Simulation summary

Calculations on a sheet of WSeTe (+1.2% biaxial strain in its plane) with Stillinger-Weber (force field) yield a strain-induced change in total energy of 3.776 meV atom⁻¹ and an average in-plane stress (tensile positive) of 1.453 N/m. With MACE-MPA-0 (machine-learned potential), we obtain for cadmium indate (space group Imma) (biaxial ε$_{∥}$ = +1.5%, (001) plane) a strain-induced change in total energy of 2.620 meV atom⁻¹ and a direction-averaged in-plane stress σ$_{ip}$ (positive for tension) of 1.913 GPa. Calculations on SiO2 (space group P6222) (+3% biaxial strain in the (0001) plane, other dimensions held) with PET-MAD-S 1.6 (machine-learned potential) yield a strain-induced change in total energy of 21.23 meV atom⁻¹ and a direction-averaged in-plane stress σ$_{ip}$ (positive for tension) of 8.022 GPa. With GGA-PBEsol, we obtain for Na$_{2}$In$_{2}$GeS$_{6}$ (space group Cc) (uniaxial strain ∥ [001]: +1.6%, transverse dimensions constant) a strain-induced change in total energy of 0.627 meV atom⁻¹ and a uniaxial stress σ (positive in tension) of 0.694 GPa. With GGA-PBEsol, we obtain for MnFe2 (space group C2/m) (+1.5% biaxial strain in the (001) plane) (remark: doubtful) a strain-induced change in total energy of 7.344 meV atom⁻¹. Calculations on InAlN$_{2}$ (space group P3m1) (+2% biaxial strain in (11-20), no Poisson relaxation) with GGA-PBEsol yield a strain-induced change in total energy of 11.99 meV atom⁻¹ and a direction-averaged in-plane stress σ$_{ip}$ (positive for tension) of 7.278 GPa. Calculations on a free-standing 2D crystal of SnGeS$_{2}$Se$_{2}$ (uniaxial strain of +1% parallel to the shortest primitive vector) with WC yield a strain-induced change in total energy of 0.686 meV atom⁻¹ and a 2D uniaxial stress σ (positive in tension) of 0.651 N/m. Calculations on bismuth disulfide (space group C2/m) (biaxial ε$_{∥}$ = +1%, (001) plane) with PBE+D3(BJ) yield a strain-induced change in total energy of 1.636 meV atom⁻¹ and a direction-averaged in-plane stress σ$_{ip}$ (positive for tension) of 1.172 GPa. With PBE+D3(BJ), we obtain for gamma-indium monoselenide (space group R3m) (+0.75% strain applied along the [11-20] axis) a strain-induced change in total energy of 0.269 meV atom⁻¹ and a uniaxial stress σ (positive in tension) of 0.389 GPa. With PET-OMAD-S (machine-learned potential), we obtain for La$_{2}$Pd$_{2}$ZnSn (space group Pc) (biaxial ε$_{∥}$ = +1.2%, (100) plane) (remark: doubtful: it relaxed to a cell whose proportions differ from the given one's by over 8%) a strain-induced change in total energy of 1.606 meV atom⁻¹ and a direction-averaged in-plane stress σ$_{ip}$ (positive for tension) of 0.906 GPa. Calculations on Eu$_{3}$GaO (space group Pm-3m) (+1.5% strain applied along the [111] axis) with SevenNet-0 (machine-learned potential) yield a strain-induced change in total energy of 1.028 meV atom⁻¹ and a uniaxial stress σ (positive in tension) of 0.897 GPa. With PBE+D3(BJ), we obtain for In$_{2}$Ga$_{2}$Se$_{3}$Te (space group P3m1) (applied [11-20]–[0001] shear of +1.2%) a strain-induced change in total energy of 0.116 meV atom⁻¹ and a tangential stress of 0.110 GPa.